Computed values

Within r2SCAN+rVV10, Mn2TeI2 (P-3m1) is found to have a density of 4.61 g/cm³ and a cohesive energy of 2.87 eV/atom. MgZn5N4 (Pmmn) was studied in r2SCAN meta-GGA, where its density equals 5.78 g/cm³, its cohesive energy equals 2.97 eV/atom and its states at Fermi level equals 0.00 per eV per atom. CsThAu4 (R3m) was studied in r2SCAN meta-GGA, where its density equals 10.40 g/cm³, its energy above competing phases equals 55 meV/atom, its cohesive energy equals 3.92 eV/atom and its states at Fermi level equals 0.56 per eV per atom. Within rev-vdW-DF2, ZnCl2 (R-3m) is found to have a density of 3.54 g/cm³ and an energy above competing phases of 33 meV/atom. In experiments on ZnCl2 (phase not stated), the density is 2.98 g/cm³. Within r2SCAN meta-GGA, C14 Laves phase BaMg2 is found to have a density of 3.03 g/cm³, an energy above competing phases of -26 meV/atom, a cohesive energy of 1.92 eV/atom and a states at Fermi level of 0.82 per eV per atom. CaCu5-type LaCu5 (P6/mmm) was studied in r2SCAN meta-GGA, where its density equals 8.15 g/cm³, its energy above competing phases equals -17 meV/atom, its cohesive energy equals 4.04 eV/atom and its states at Fermi level equals 0.63 per eV per atom. BeTe (F-43m) was studied in r2SCAN+rVV10, where its density equals 5.06 g/cm³, its energy above competing phases equals -461 meV/atom and its cohesive energy equals 3.66 eV/atom. In the lab, BeTe (F-43m) shows a density of 5.09 g/cm³ (zincblende, calculated (X-ray) density) and a cohesive energy of 661 kJ/mol (heats of formation). ThSnSe3 (Pnma) was studied in r2SCAN+rVV10, where its density equals 6.94 g/cm³, its energy above competing phases equals 33 meV/atom and its cohesive energy equals 4.97 eV/atom. Ac2ThO5 (R-3m) was studied in r2SCAN meta-GGA, where its density equals 9.39 g/cm³, its energy above competing phases equals 14 meV/atom and its cohesive energy equals 7.21 eV/atom. Within r2SCAN+rVV10, BaAlSiH (P3m1) is found to have a density of 3.83 g/cm³, an energy above competing phases of -77 meV/atom and a cohesive energy of 3.84 eV/atom. zircon ThGeO4 was studied in r2SCAN meta-GGA, where its density equals 7.07 g/cm³, its energy above competing phases equals -4 meV/atom and its cohesive energy equals 6.51 eV/atom. In the lab, it shows a density of 7.08 g/cm³ (zircon (β), directly measured density). Within r2SCAN meta-GGA, ThRhSn (P-62m) is found to have a density of 11.11 g/cm³, an energy above competing phases of -112 meV/atom, a cohesive energy of 5.83 eV/atom and a states at Fermi level of 0.22 per eV per atom. SrPtP (P-6m2) was studied in r2SCAN meta-GGA, where its density equals 7.90 g/cm³, its energy above competing phases equals 13 meV/atom, its cohesive energy equals 4.86 eV/atom and its states at Fermi level equals 0.38 per eV per atom. Within DFT (PBE), LiBaPdGe (P2_1/m) is found to have a density of 5.40 g/cm³, a cohesive energy of 3.28 eV/atom and a states at Fermi level of 0.42 per eV per atom. Within r2SCAN meta-GGA, KBBr4 (P4/nbm) is found to have a density of 3.21 g/cm³, an energy above competing phases of 61 meV/atom and a cohesive energy of 3.07 eV/atom. Within r2SCAN meta-GGA, L12 Pt3Zn is found to have a density of 18.29 g/cm³, an energy above competing phases of -11 meV/atom, a cohesive energy of 4.99 eV/atom and a states at Fermi level of 0.91 per eV per atom. PbSb2F14 (P-1) was studied in r2SCAN+rVV10, where its density equals 4.40 g/cm³, its energy above competing phases equals 24 meV/atom and its cohesive energy equals 3.56 eV/atom. ThAu2Ga2 (I4/mmm) was studied in DFT (PBE), where its density equals 12.15 g/cm³, its energy above competing phases equals 49 meV/atom, its cohesive energy equals 4.08 eV/atom and its states at Fermi level equals 0.50 per eV per atom. Within r2SCAN+rVV10, PbPdO2 (Imma) is found to have a density of 9.59 g/cm³, an energy above competing phases of -22 meV/atom and a cohesive energy of 4.25 eV/atom. Within r2SCAN meta-GGA, Ba2CdAs2 (Pmmn) is found to have a density of 5.42 g/cm³, an energy above competing phases of 34 meV/atom and a cohesive energy of 3.30 eV/atom. Within r2SCAN meta-GGA, brannerite-type ZnV2O6 is found to have a density of 4.36 g/cm³, an energy above competing phases of 4 meV/atom and a cohesive energy of 5.43 eV/atom. In experiments on ZnV2O6 (C2), the density is 4350 kg/m³, or 4.35 g/cm³. Within vdW-DF-cx, Ba2(O2)Cl2 (C2/m) is found to have a density of 4.30 g/cm³ and an energy above competing phases of 117 meV/atom. Within r2SCAN meta-GGA, K4Na5Lu9O18 (P31m) is found to have a density of 6.96 g/cm³, an energy above competing phases of 12 meV/atom and a cohesive energy of 5.75 eV/atom. BaPd2Si (Cmcm) was studied in r2SCAN meta-GGA, where its density equals 7.21 g/cm³, its energy above competing phases equals 22 meV/atom, its cohesive energy equals 4.46 eV/atom and its states at Fermi level equals 0.41 per eV per atom. Within optB86b-vdW, 3R-WSe2 is found to have a density of 9.16 g/cm³ and an energy above competing phases of -551 meV/atom. Experimentally, WSe2 (hexagonal, P63/mmc) has a density of 9 g/cm³. Within r2SCAN meta-GGA, calcite CaCO3 is found to have a density of 2.71 g/cm³, an energy above competing phases of -223 meV/atom and a cohesive energy of 6.08 eV/atom. In experiments on CaCO3 (R-3c), the density is 2.71 g/cm³ (calcite, 298 K) and the cohesive energy is 2850 kJ/mol (standard enthalpy of atomization). Within r2SCAN meta-GGA, SrNiGe (Pnma) is found to have a density of 5.38 g/cm³, an energy above competing phases of -33 meV/atom, a cohesive energy of 3.99 eV/atom and a states at Fermi level of 0.54 per eV per atom. Within r2SCAN+rVV10, SnTe (Pnma) is found to have a density of 6.35 g/cm³ and a cohesive energy of 3.26 eV/atom. Experimentally, SnTe (Fm-3m) has a density of 6.48 g/cm³ and a cohesive energy of 568 kJ/mol (heats of formation). Within r2SCAN meta-GGA, brannerite-type MgV2O6 is found to have a density of 3.66 g/cm³, an energy above competing phases of 13 meV/atom and a cohesive energy of 5.77 eV/atom. Within r2SCAN meta-GGA, SrPt3 (R-3m) is found to have a density of 14.49 g/cm³, an energy above competing phases of -1 meV/atom, a cohesive energy of 5.49 eV/atom and a states at Fermi level of 0.54 per eV per atom. Within r2SCAN+rVV10, ScTaF8 (Pm-3m) is found to have a density of 5.69 g/cm³, an energy above competing phases of 165 meV/atom and a cohesive energy of 5.60 eV/atom. YAgS2 (I4_1md) was studied in r2SCAN+rVV10, where its density equals 5.01 g/cm³, its energy above competing phases equals 20 meV/atom and its cohesive energy equals 4.97 eV/atom.